Compound, Symmetry, System, Theory, Remark, Result
Ga2NSb, "P3m1, No. 156", -, HISS, -, calculated band gap 0.0 eV
LiNbO3-type O3SnZn, -, -0.75% biaxial strain in the (11-20) plane, BEEF-vdW, -, mean electron mass 0.18 m_e
PtS7Sn3Te, "R3m, No. 160", -, vdW-DF-C09, doubtful, mean electron mass 0.72 m_e
2H-AlCuO2, "P63/mmc, No. 194", -, G0W0+BSE, doubtful: the reference from which the result counts may be unsound, binding energy of the lowest direct exciton 0.565 eV
AsAu2Cu, "P4/mmm, No. 123", -, DFT (PBEsol), -, density of states within about 0.2 eV of the Fermi level 0.295 states/eV per atom
In3Ru, "P42/mnm, No. 136", "+3% biaxial strain in the (110) plane, other dimensions held", CAM-B3LYP, -, calculated band gap 2.7 eV
YHfGe, P4/nmm, -, DFT (r2SCAN), -, density of states within about 0.2 eV of the Fermi level 0.657 states/eV per atom; shear modulus (Hill average) 52.78 GPa; Young's modulus (Hill average) 132.9 GPa; elastic constant C11 151.7 GPa; elastic constant C12 77.78 GPa; elastic constant C13 47.90 GPa
RbMg3CdP3, Pmm2, -, DFT (r2SCAN), without LO-TO splitting, top optical phonon 363 cm-1
BaLi4Sb2, "R-3m, No. 166", -, MACE-MPA-0 (machine-learned potential), -, energy of formation -0.8 eV/atom
Cd4SSeTe2, "I-4, No. 82", -, DFT (PBEsol), -, hole mass (harmonic mean over directions) 0.165 m_e
PtSbSe, "Pmn21, No. 31", -, DFT (r2SCAN), -, transverse speed of sound in a polycrystal 1.802 km/s; elastic Debye temperature 213.8 K
Cd4Pb2Se3Te3, "Cm, No. 8", -, GW (G0W0 from r2SCAN), -, calculated band gap 1.6 eV
Al3B2GaN6, "P3m1, No. 156", -, DFT (PBEsol), -, hole mass (harmonic mean over directions) 0.825 m_e
Y4SiGeTe2, Imma, Imma order with 46% unlike pairs, PET-OMAD-S (machine-learned potential), -, volume 26 Å³/atom
HgMg5S4Se2, "P3m1, No. 156", -3% biaxial strain in the (11-20) plane, DFT (r2SCAN), -, onset of strong absorption (10 per μm) 3.658 eV; reflectance at 589 nm 15.25 %; refractive index at 589 nm 2.261; extinction coefficient at 589 nm 0.195; refractive index at 193 nm 2.858; extinction coefficient at 193 nm 1.526
Ca2Fe2N3Na, "Cc, No. 9", -, DFT (PBEsol), -, energy of formation -0.6 eV/atom
Au6BiCd, "Pmm2, No. 25", -, PET-MAD-S 1.6 (machine-learned potential), -, volume 19 Å³/atom
CaFeGe2Ru, "I-4m2, No. 119", -, PET-OMat-S (machine-learned potential), -, lowest optical phonon at the zone centre (negative if imaginary) 110.5 cm⁻¹
LiMgPdSn-type CoFeGaMn, -, -, DFT (PBEsol), -, calculated band gap 0.0 eV
Cs2S2Zn, "Ibam, No. 72", -, PET-OMAD-S (machine-learned potential), -, energy of formation -1.1 eV/atom
Zn4SSePo2, I-42m, +1% uniaxial strain along [110], DFT (PBEsol), doubtful: the gap is so narrow that the bands may be crossed or inverted, calculated band gap 0.0 eV
Cu2IrMn3Si6, "C2/m, No. 12", -, DFT (PBEsol), -, energy of formation -0.2 eV/atom
beta-Mo2N, -, +1.6% uniaxial strain along [110], PBEsol+DMFT, -, largest lasting moment of a d shell in the paramagnet 0.118 μB; largest instantaneous moment of a d shell 1.735 μB; mass enhancement of the quasiparticles 1.148
Cu4Hg2SiGeS4Se4, P1, -2.4% biaxial strain in the (010) plane, hybrid DFT (HSE06), -, lattice constant a 6.514 Å; lattice constant b 6.839 Å; lattice constant c 7.779 Å; density 6.001 g/cm³; mean distance to the nearest neighbour 2.286 Å; shortest distance from Hg to its first shell of neighbours 2.548 Å
In4GaSb2As3, Cm, -, hybrid DFT (HSE06), -, calculated band gap 0.2 eV
AlO, Imm2, on the lattice of GaO, r2SCAN-L, doubtful, mean electron mass 0.84 m_e
PtSe4W, "C2/m, No. 12", -, rev-vdW-DF2, -, density of states within about 0.2 eV of the Fermi level 0.531 states/eV per atom
Ag2S4SnZn, "Ama2, No. 40", -, hybrid DFT (HSE06), -, calculated band gap 1.2 eV
C2HfTa3, "C2/m, No. 12", -, SCAN, doubtful: it includes the strain energy of another functional's geometry, energy of formation -0.6 eV/atom
CSi4Sn3, "R3m, No. 160", -, SevenNet-0 (machine-learned potential), without LO-TO splitting, top optical phonon 458 cm-1
Ag2Au3CuIn4Sn2, "Fmm2, No. 42", -, DFT (PBEsol), doubtful, density of states within about 0.4 eV of the Fermi level 0.393 states/eV per atom
Ni3In, P63/mmc, at 16 GPa, DFT (r2SCAN), -, change in volume -7.508 %